With HSE06 ΔSCF on r²SCAN geometries, we obtain for a Ga atom (neighbours O at 1.78, 1.82, 1.86 and 1.87 Å; nearest metal In at 3.04 Å) in amorphous InGaO_x (In/Ga = 1/2) (non-defective cell, melt-quench realization 8) (remark: not checked against measurements; a learned potential made the glass) a core-electron binding energy shift ΔCEBE of Ga 2p from the Ga mean in the defect-free film of -0.44 eV.
With r2SCAN, we obtain for Ag segregated at the Σ5 (210)[001] symmetric tilt grain boundary in bcc W (substituting for W in the grain-boundary plane, one solute per 0.90 nm² of GB area) (remark: this method missed its lab check) a solute segregation energy, referenced to a substitutional site in bulk W (negative values favour segregation) of -1.11 eV.
Calculations on in-plane Co diffusion at the Cu(111)/TiN(111) coincidence interface (Ti-terminated TiN) (4:3 coincidence cell, rotation angle 30°, TiN strained by -2.4% and -2.4%) with r2SCAN (remark: this method missed its lab check; an idealized interface) yield a ΔE for moving the solute from its most stable bulk Cu site to the segregation site (negative = downhill) of -0.21 eV.
With PBEsol on HSE06 geometries, we obtain for La on Zr's site next to W on Hf's site in HfZrO4 [Pc] (polar orthorhombic phase, Hf and Zr in alternate (001) planes, charge -2, spin 3/2, about C1 symmetry, nucleus: Hf with 7 O at 2.04 to 2.25 Å, 3.41 Å from the atom with the most spin) (remark: hardly checked against measurements for such a metal; the isotropic part lacks core polarization) a ¹⁷⁷Hf Fermi contact hyperfine interaction of 4.97 MHz and an axial part (A∥ − A_iso)/2 of the ¹⁷⁷Hf hyperfine tensor of 0.15 MHz.